Simulation summary

MnRu8Pt2Pd in Amm2 was studied in r2SCAN+rVV10 (remark: not the ground state; doubtful: it includes the strain energy of another functional's geometry), where its formation energy equals 0.06 eV/atom.